Simulation summary

| crystal | symmetry | functional | result |
|---|---|---|---|
| LaYCoCu | #38 | DFT-r2SCAN | first-neighbor distance r(Co–Cu) 2.65 Å; first-neighbor distance r(Y–Co) 2.86 Å; first-neighbor distance r(La–Cu) 2.94 Å |
| Tl3SrZn2F9 | P-3m1 | DFT-r2SCAN | first-neighbor distance r(Zn–F) 1.99 Å; first-neighbor distance r(Sr–F) 2.38 Å; first-neighbor distance r(Tl–F) 2.82 Å |
| Rb2PuHCl6 | P-1 | r2SCAN+rVV10 | first-neighbor distance r(H–Cl) 1.55 Å; first-neighbor distance r(Pu–Cl) 2.67 Å; first-neighbor distance r(Rb–Cl) 3.23 Å |
| C4H16In2N2Sb2Se7 | C2/c | r2SCAN+rVV10 | first-neighbor distance r(N–H) 1.03 Å; first-neighbor distance r(H–C) 1.09 Å; first-neighbor distance r(H–Se) 2.46 Å; first-neighbor distance r(In–Se) 2.59 Å; first-neighbor distance r(Sb–Se) 2.59 Å |
| K5TlMo4O16 | #10 | DFT-r2SCAN | first-neighbor distance r(Mo–O) 1.72 Å; first-neighbor distance r(Tl–O) 2.22 Å; first-neighbor distance r(K–O) 2.57 Å |
| CaHfIrO6 | #163 | DFT-r2SCAN | first-neighbor distance r(Ir–O) 1.93 Å; first-neighbor distance r(Hf–O) 2.08 Å; first-neighbor distance r(Ca–O) 2.38 Å |
| Ba3YbTa2O9 | #164 | DFT-r2SCAN | first-neighbor distance r(Ta–O) 1.93 Å; first-neighbor distance r(Yb–O) 2.25 Å; first-neighbor distance r(Ba–O) 2.92 Å |
| SrRhSb2 | #63 | r2SCAN+rVV10 | first-neighbor distance r(Rh–Sb) 2.57 Å; first-neighbor distance r(Sr–Sb) 3.45 Å |
| V4GaC2 | Cmcm | DFT-r2SCAN | first-neighbor distance r(V–C) 2.00 Å; first-neighbor distance r(V–Ga) 2.48 Å |
| PbZnInCl5 | #15 | r2SCAN+rVV10 | first-neighbor distance r(Zn–Cl) 2.27 Å; first-neighbor distance r(Pb–Cl) 2.79 Å; first-neighbor distance r(In–Cl) 2.91 Å |
| C16H32CoN2O16P4 | #2 | r2SCAN+rVV10 | first-neighbor distance r(H–O) 0.97 Å; first-neighbor distance r(N–H) 1.03 Å; first-neighbor distance r(H–C) 1.08 Å; closest C–C contact distance 1.39 Å; first-neighbor distance r(P–O) 1.50 Å; first-neighbor distance r(Co–O) 2.06 Å |
| PdAuGe2 | #164 | DFT-r2SCAN | first-neighbor distance r(Pd–Ge) 2.59 Å; first-neighbor distance r(Au–Ge) 2.68 Å |
| LiLuP2S6 | #15 | r2SCAN+rVV10 | first-neighbor distance r(P–S) 2.03 Å; first-neighbor distance r(Li–S) 2.66 Å; first-neighbor distance r(Lu–S) 2.67 Å |
| YPd2In | P63/mmc | DFT-r2SCAN | first-neighbor distance r(Pd–In) 2.75 Å; first-neighbor distance r(Y–Pd) 2.99 Å |
| Y2Zr2O7 | #4 | DFT-r2SCAN | first-neighbor distance r(Zr–O) 1.97 Å; first-neighbor distance r(Y–O) 2.21 Å |
| Mg3Rh2Zn | Cmmm | DFT-r2SCAN | first-neighbor distance r(Mg–Rh) 2.63 Å; first-neighbor distance r(Mg–Zn) 2.71 Å |